First-principles data

a Si DB with three C nearest neighbours near the interface of SiO₂/4H-SiC, polar faces (0.8 Å into the 4H-SiC from interface 1, the Si face, (0001), of 4H-SiC against SiO2, total charge 0, reaction: Si• + HF → Si-F + H) was studied in r2SCAN+rVV10 (remark: one path at one site in one model; not checked against measurements), where its E(separated products) − E(separated reactants) equals -0.16 eV.

A surface Ta atom (bonded to 5 N, and to S of the adsorbate; 0.5 Å below the adsorbate-free surface's top heavy atom) beside reacted SOCl2 (split into OS (on Ta) and 2 × Cl (on Ta)) on structurally distorted (100)-oriented cubic TaN with a bare surface (surface coverage 0.65 nm⁻²) was studied in RPBE ΔSCF on r2SCAN+rVV10 geometries (remark: its lab check passed, but had no case like this; the thin slab distorts; the surface is metastable, as it has a lower form; the slab is probably too thin, so it may be 0.4 eV off; other products may be lower), where its binding energy offset of the tantalum 4f7/2 photoemission peak from the substrate's own peak equals -0.35 eV.

Within r2SCAN+rVV10, a parallel-plate capacitor of wurtzite-type Al₀.₆₇Sc₀.₃₃N(0001) with both Mo(110) plates grounded (8 cation planes thick, ordered alloy with zigzag chains of the rarer cation, bcc Mo strained to fit the film, single domain, with 1/3 F added for each outermost cation at its top interface) (remark: not checked against measurements; an interface reacted) is found to have an interface-averaged electron Schottky barrier in the up-polarized state minus that in the down-polarized state of -0.04 eV, an energy difference between polarization states (up minus down) of -0.22 J/m² and a top-electrode voltage needed to cancel the built-in energy bias between the two polarities, to first order of 0.10 V.

Within ωB97X-D3(BJ), the reactant complex of the gas-phase ligand exchange RhCl3 + SiH(CH3)3 → RhHCl2 + SiCl(CH3)3 (singlet) is found to have a rhodium–silicon interatomic distance for the additional bond joining the reactants of 2.36 angstrom, a MBO of the extra Rh–Si bond between the two reactants of 0.69, a rhodium–carbon interatomic distance for the additional bond joining the reactants of 2.47 angstrom, a MBO of the extra Rh–C bond between the two reactants of 0.23, a rhodium–hydrogen interatomic distance for the additional bond joining the reactants of 2.08 angstrom and a MBO of the extra Rh–H bond between the two reactants of 0.14.